DFT results

We ran PBEsol on GeNNi2Sr2 (#71) (remark: the magnetic order is undecided) and found that its total magnetic moment per atom is 0.1 μB per atom.